Simulation summary

When GaAl4N2As3 (No. 119) is calculated with MACE-MPA-0 (machine-learned potential) (remark: doubtful: it relaxed to a cell whose proportions differ from the given one's by over 8%), the ΔEf is -0.5 eV/atom.

We ran DFT-PBEsol on PbGeTeO6 (No. 188) and found that its ΔEf is -1.4 eV/atom.